Crystal, Space group, System, Method, Remark, Magnetic moment per atom [μB per atom]
CaCrBr5Cl, P1, -, r2SCANh, -, 0.25
CuSnF6, P-1, -3% uniaxial strain along [010], HSE, -, 0.12
Mn3Ni2, Immm, -, OFR2, doubtful, 0.15
Ba2V3O9, P21, -, GGA-PBEsol, -, 0.07
rhombohedral V₂O₃, -, "(101̄0) biaxial strain, ε = -2.4%", LDA, -, 0.49
Pt₂MnHf, I4/mmm, -, PBEsol+SOC, -, 0.92
Au₇V, Fm3̄m, at the lattice parameters of VRh₇, HISS, -, 0.37
CuC₂N₂Se₂, P1̄, -, GGA-PBEsol, -, 0.14